According to r²SCAN+rVV10, In3 Pb2 S8 Sb1 (R3m, no. 160) has a mean Bader basin volume (Pb) of 30.1 Å³, a mean Bader basin volume (In) of 15.2 Å³, a mean Bader basin volume (Sb) of 31.3 Å³ and a mean Bader basin volume (S) of 29.9 Å³.

According to hybrid DFT (HSE06), C30H30N4O8 (P-1) has a calculated least direct gap of 2.49 eV and a calculated band gap with spin-orbit coupling of 2.49 eV.